baddeleyite-type hafnium(IV) oxide, Y–Nb complex (Y(Hf)–Nb(Hf)), minimum-energy configuration at every charge state
functional: HSE06
remark: not checked against measurements
trace of the relaxation volume tensor for q = +1, EF at the VBM: 3.3 Å3
V_rel (q = +1, EF = CBM): 3.4 Å3

zinc-blende CdTe [F-43m], F on Te's site, in its lowest form at each charge
functional: DD-r2SCAN
remark: not checked against measurements
trace of the relaxation volume tensor for q = -1, EF at the VBM: -36.5 Å3
V_rel (q = -1, EF = CBM): -49.8 Å3
biaxial strain coefficient of the defect formation energy ((001) plane, tensile positive), lowest value over all orientations, charge state -1, Fermi energy at the valence-band edge: 30 meV/%
maximum dE_f/dε over defect orientations for biaxial tensile strain in the (001) plane, q = -1, EF at the VBM: 129 meV/%
strain derivative of the defect formation energy for uniaxial stress along [110] (tensile strain positive), charge state -1, EF at the VBM, minimum over defect orientations: 15 meV/%
maximum strain derivative of the defect formation energy over orientations, uniaxial tension along [110], charge state -1, Fermi level at the VBM: 73 meV/%

cubic yttrium sesquioxide, Si–Hf complex (Si(Y)–Hf(Y)), minimum-energy configuration at every charge state
functional: HSE06
remark: not checked against measurements
Ω_rel at q = 0: -9.6 Å3
lower bound over defect orientations of the formation energy change per unit tensile biaxial strain in the (001) plane, defect charge 0: 18 meV/%
maximum dE_f/dε over defect orientations for biaxial tensile strain in the (001) plane, charge state 0: 139 meV/%
minimum ∂E_form/∂ε over orientations, uniaxial tension along [110] with lateral relaxation, charge state 0: -46 meV/%
rate of change of the formation energy with uniaxial-stress tensile strain along [110], q = 0, highest value over orientations: 132 meV/%

quartz (silicon(IV) oxide) [P3₂21], Sn–S complex (Sn(Si)–S(O)), minimum-energy configuration at every charge state
functional: DD-r2SCAN
remark: not checked against measurements
Ω_rel at q = 0: 39.7 Å3
rate of change of formation energy with (001) in-plane biaxial tensile strain at charge 0: -165 meV/%
minimum ∂E_form/∂ε over orientations, uniaxial tension along [100] with lateral relaxation, charge state 0: -113 meV/%
rate of change of the formation energy with uniaxial-stress tensile strain along [100], q = 0, highest value over orientations: -16 meV/%

cubic gold dialuminide [Fm-3m], C at a vacancy of Au near Au on Al's site
functional: r2SCAN
Ω_rel (supercell size: 192 sites): -9.4 Å3
nearest defect atom–Al distance: 2.08 angstrom
Q_Bader(C), defect atom: -2.55 e

ordered Hf₀.₅Zr₀.₅O₂ [Pc], vacancy–La complex (V(O)–La(Hf)), ordered phase of the alloy, minimum-energy defect configuration at each q
functional: DD-r2SCAN
remark: not checked against measurements
Ω_rel at q = 0: 9.2 Å3

m-zirconium(IV) oxide, Sc–C complex (Sc(Zr)–C(O)), minimum-energy configuration at every charge state
functional: r2SCAN
remark: the pair may not be bound; not checked against measurements
trace of the relaxation volume tensor for q = -3, EF at the VBM: 12.5 Å3
V_rel (q = -3, EF = CBM): 12.1 Å3
slope of defect formation energy vs. (001) biaxial tensile strain, charge state -3, Fermi level at VBM: -193 meV/%
strain coefficient of the formation energy for uniaxial stress along [100], tension positive, charge state q = -3, EF = VBM: -183 meV/%

wurtzite gallium mononitride [P6₃mc], Zn–B complex (Zn(Ga)–B(Ga)), minimum-energy configuration at every charge state
functional: r2SCAN
remark: not checked against measurements
Ω_rel at q = 0: -5.4 Å3
rate of change of formation energy with (001) in-plane biaxial tensile strain at charge 0: 57 meV/%
minimum ∂E_form/∂ε over orientations, uniaxial tension along [100] with lateral relaxation, charge state 0: 0 meV/%
rate of change of the formation energy with uniaxial-stress tensile strain along [100], q = 0, highest value over orientations: 52 meV/%